Simulation summary

orthorhombic bismuth tantalate
functional: G0W0@r²SCAN
onset of fast impact ionization (II) by conduction electrons in one-shot GW: 7.48 eV
calculated Eg (G0W0, as used in the ionization rates): 4.72 eV
G0W0 onset energy for rapid impact ionization by hot holes: 8.4 eV
G0W0 quasiparticle lifetime of electrons 15 eV above the conduction band minimum: 1.12 fs
experiment: BiTaO4 (phase not stated): band gap 2.7 eV

monoclinic Y6As5 (space group C2/m), gap: HSE06
functional: an index that was given by hand
remark: with an index that was given by hand
best focus (BF) difference between two pitches on the photomask: 7.1 nm
thickness for OD 3 at 193 nm: 58 nm
photomask dense-line image contrast: 95.3 %
refractive index n of the film at 193 nm: 1.62
film extinction coefficient at 193 nm: 1.85

Pb7SnTe8 (space group Fm-3m)
functional: HSE06
birefringence at 193 nm from the HSE06 band structure: 0.000
real part of the complex refractive index at 193 nm from HSE06 bands: 1.31

monoclinic Sr2VCl6 (space group P21/c)
functional: r²SCAN
incompressibility: 29 GPa

CaLu2O4 (space group Pnma)
functional: strained cells' levels (r²SCAN, without spin-orbit coupling)
conduction-band deformation potential: 2.4 eV

orthorhombic indium titanate (space group Pnma)
functional: Slack's formula on r²SCAN's elastic constants
phonon thermal conductivity at T = 300 K (Slack model): 4.62 W m⁻¹ K⁻¹

fluorite-type PtSn2(211)
functional: r²SCAN
workfunction: 4.45 eV

monoclinic MoAl4(11-1) (space group Cm)
functional: r²SCAN
γ_surf: 1.56 J/m²

orthorhombic YRh4Ge2(210) (space group Pnma)
functional: r²SCAN
workfunction: 3.70 eV

triclinic BaAs2S4 (space group P1)
functional: HSE06
calculated bandgap: 1.48 eV

orthorhombic SrAu2SiSe4(011) (space group C2221)
functional: r²SCAN+rVV10
valence band maximum below the vacuum level: 5.52 eV

hexagonal NaPt3Ga2 (space group P6/mmm), element: Na
functional: PBEsol, harmonic
lowest Γ-point optical phonon frequency (PBEsol, negative if imaginary): 41 cm-1
GGA-PBEsol frequency of the top Gamma-point phonon excluding the LO shift: 262 cm-1
lowest phonon frequency at cell-doubling q-points (PBEsol, negative if imaginary): 25 cm-1
GGA-PBEsol frequency of the leading phonon instability (negative, 0 if absent): 0 cm-1
maximum phonon frequency (PBEsol): 286 cm-1
PBEsol mean phonon frequency ⟨ω⟩: 131 cm-1